According to a collision-limit estimate on ωB97M-V//PBE0-D3(BJ) with Lindemann falloff, the gas-phase reaction CH2CCCCH2 → CH2CCCCH + H (remark: not checked against measurements) has a log10 of an upper bound on the rate constant in s⁻¹ at 300 °C, in 100 Pa of N2 of -13.7. According to transition-state theory on CCSD(T)//PBE0-D3(BJ) with Lindemann falloff, the gas-phase reaction Al(MeCp)I2 → AlHI2 + cyclo[C(CH2)CHCHCHCH] (remark: the same calculation in ωB97M-V missed its lab check on main-group rates; a bond opens before this saddle, over an unknown barrier) has a log10 of an upper bound on the rate constant in s⁻¹ at 300 °C, in 100 Pa of N2 of -6.3. According to a collision-limit estimate on ωB97M-V//PBE0-D3(BJ) with Lindemann falloff, the gas-phase reaction Al(N(CH3)2)F2 → Al(N(CH3)2)F + F (remark: not checked against measurements) has a log10 of an upper bound on the rate constant in s⁻¹ at 300 °C, in 100 Pa of N2 of -42.6. At the a collision-limit estimate on ωB97M(2)//PBE0-D3(BJ) with Lindemann falloff level, the gas-phase reaction cyclo[C(CH2CH3)(SiI3)CHCHCHCH] → EtCp + SiI3 (remark: not checked against measurements) shows a log10 of an upper bound on the rate constant in s⁻¹ at 300 °C, in 100 Pa of N2 of -5.0. According to a collision-limit estimate on ωB97M(2)//PBE0-D3(BJ) with Lindemann falloff, the gas-phase reaction Al(N(CH3)2)2I → Al(N(CH3)2)2 + I (remark: not checked against measurements) has a log10 of an upper bound on the rate constant in s⁻¹ at 300 °C, in 100 Pa of N2 of -16.2. According to a collision-limit estimate on ωB97M(2)//PBE0-D3(BJ) with Lindemann falloff, the gas-phase reaction CH3CH(CH3)NCHCH3 → CH3CHNCHCH3 + CH3 (remark: not checked against measurements) has a log10 of an upper bound on the rate constant in s⁻¹ at 300 °C, in 100 Pa of N2 of -10.9. According to a collision-limit estimate on r2SCAN-D4//PBE0-D3(BJ) with Lindemann falloff, the gas-phase reaction Al(N(CH3)2)2(EtCp) → Al(cyclo[C(CH2)CHCHCHCH])(N(CH3)2)2 + CH3 (remark: not checked against measurements) has a log10 of an upper bound on the rate constant in s⁻¹ at 300 °C, in 100 Pa of N2 of -5.9. At the a collision-limit estimate on ωB97M-V//PBE0-D3(BJ) with Lindemann falloff level, the gas-phase reaction CH3C(CH3)NC(CH3)O → CH3C(CH3)NCO + CH3 (remark: not checked against measurements) shows a log10 of an upper bound on the rate constant in s⁻¹ at 300 °C, in 100 Pa of N2 of -9.4. At the a collision-limit estimate on ωB97M(2)//PBE0-D3(BJ) with Lindemann falloff level, the gas-phase reaction Cu(P(CH3)3)Cp → CuCp + P(CH3)3 (remark: not checked against measurements) shows a log10 of an upper bound on the rate constant in s⁻¹ at 300 °C, in 100 Pa of N2 of -3.5. At the a collision-limit estimate on CCSD(T)//PBE0-D3(BJ) with Lindemann falloff level, the gas-phase reaction cyclo[CH(CH2CH3)CH2CH2CH2CH2] → cyclo[CH2CH2CH2CH2CH] + C2H5 (remark: not checked against measurements) shows a log10 of an upper bound on the rate constant in s⁻¹ at 300 °C, in 100 Pa of N2 of -12.1. According to a collision-limit estimate on ωB97M-V//PBE0-D3(BJ) with Lindemann falloff, the gas-phase reaction cyclo[CH2CH2CH2CH2CHCH] → cyclo[CH2CH2CH2CHCHCH] + H (remark: not checked against measurements) has a log10 of an upper bound on the rate constant in s⁻¹ at 300 °C, in 100 Pa of N2 of -14.8. At the a collision-limit estimate on CCSD(T)//PBE0-D3(BJ) with Lindemann falloff level, the gas-phase reaction CH3CHCHC(CH3)O → CH3CHCHCO + CH3 (remark: not checked against measurements) shows a log10 of an upper bound on the rate constant in s⁻¹ at 300 °C, in 100 Pa of N2 of -13.4. According to a collision-limit estimate on CCSD(T)//PBE0-D3(BJ) with Lindemann falloff, the gas-phase reaction MoHCp(CO)3 → MoH(CO)3 + Cp (remark: not checked against measurements) has a log10 of an upper bound on the rate constant in s⁻¹ at 300 °C, in 100 Pa of N2 of -26.2. At the a collision-limit estimate on PBE0-D3(BJ) with Lindemann falloff level, the gas-phase reaction Ti(N(CH3)2)2Cl2 → Ti(CH3NCH2)(N(CH3)2)Cl2 + H (remark: not checked against measurements) shows a log10 of an upper bound on the rate constant in s⁻¹ at 300 °C, in 100 Pa of N2 of -12.8. According to a collision-limit estimate on PBE0-D3(BJ) with Lindemann falloff, the gas-phase reaction CH2CCHCCH → CH2CCCCH + H (remark: not checked against measurements) has a log10 of an upper bound on the rate constant in s⁻¹ at 300 °C, in 100 Pa of N2 of -13.1. At the a collision-limit estimate on PBE0-D3(BJ) with Lindemann falloff level, the gas-phase reaction NiCp2 → NiCp + Cp (remark: not checked against measurements) shows a log10 of an upper bound on the rate constant in s⁻¹ at 300 °C, in 100 Pa of N2 of -10.8. According to a collision-limit estimate on PBE0-D3(BJ) with Lindemann falloff, the gas-phase reaction SiI2 → SiI + I (remark: not checked against measurements) has a log10 of an upper bound on the rate constant in s⁻¹ at 300 °C, in 100 Pa of N2 of -14.9. According to a collision-limit estimate on ωB97M(2)//PBE0-D3(BJ) with Lindemann falloff, the gas-phase reaction CH2CHCHCH2 → CH2CHCHCH + H (remark: not checked against measurements) has a log10 of an upper bound on the rate constant in s⁻¹ at 300 °C, in 100 Pa of N2 of -25.6. According to a collision-limit estimate on r2SCAN-D4//PBE0-D3(BJ) with Lindemann falloff, the gas-phase reaction Al(CH3)BrCl → AlBrCl + CH3 (remark: not checked against measurements) has a log10 of an upper bound on the rate constant in s⁻¹ at 300 °C, in 100 Pa of N2 of -11.8. At the a collision-limit estimate on r2SCAN-D4//PBE0-D3(BJ) with Lindemann falloff level, the gas-phase reaction Si(CH3)3(OC(CH3)(CHC(CH3)(O))) → Si(CH3)3(OC(CH2)(CHC(CH3)(O))) + H (remark: not checked against measurements) shows a log10 of an upper bound on the rate constant in s⁻¹ at 300 °C, in 100 Pa of N2 of -15.4. At the a collision-limit estimate on CCSD(T)//PBE0-D3(BJ) with Lindemann falloff level, the gas-phase reaction Zn(C2H5)(acac) → Zn(C2H5) + acac (acac: acetylacetonate) (remark: not checked against measurements) shows a log10 of an upper bound on the rate constant in s⁻¹ at 300 °C, in 100 Pa of N2 of -17.9. At the a collision-limit estimate on PBE0-D3(BJ) with Lindemann falloff level, the gas-phase reaction NbH3Cp2 → NbHCp2 + H2 (remark: not checked against measurements; the products need a change of spin) shows a log10 of an upper bound on the rate constant in s⁻¹ at 300 °C, in 100 Pa of N2 of 6.5. At the a collision-limit estimate on CCSD(T)//PBE0-D3(BJ) with Lindemann falloff level, the gas-phase reaction Al(Me-amd)I2 → Al(Me-amd)I + I (Me-amd: N,N'-dimethylacetamidinate) (remark: not checked against measurements) shows a log10 of an upper bound on the rate constant in s⁻¹ at 300 °C, in 100 Pa of N2 of -15.9. At the a collision-limit estimate on r2SCAN-D4//PBE0-D3(BJ) with Lindemann falloff level, the gas-phase reaction CH3N(CH3)CHO → CH3N(CH3)CO + H (remark: not checked against measurements) shows a log10 of an upper bound on the rate constant in s⁻¹ at 300 °C, in 100 Pa of N2 of -17.5.